Crystal & Theory & Remark & Base-10 logarithm of the forward reaction rate constant in s⁻¹ at 200 °C & Base-10 logarithm of the forward reaction rate constant in s⁻¹ at 300 °C & Base-10 logarithm of the forward reaction rate constant in s⁻¹ at 400 °C & log10 kb (s⁻¹ per site, unit coverages) at 300 °C \\
\hline
reaction cyclo[C(CHC)CCHCHCH]* → cyclo[C(CH)CCHCHCH]* + C* on Al-terminated Ni2Al3(10-11) & harmonic transition-state theory on optB88-vdW//rev-vdW-DF2 & the same calculation in rev-vdW-DF2 missed its lab check on barriers & 2.0 & 3.9 & 5.3 & 1.6 \\